Computed values

Formula; Functional; Remark; Thermochemical threshold energy at 0 K [eV]
dissociative electron ionisation of an isolated AlH3(C2H4) molecule into AlH3⁺, neutral C2H4 and 2 outgoing electrons; r2SCAN-D4//ωB97X-D3(BJ); not checked against measurements; 10.67
dissociative ionization of gas-phase SeI4 by electron impact to give SeI3⁺ + I + 2e⁻; r2SCAN-D4//ωB97X-D3(BJ); not checked against measurements; 8.36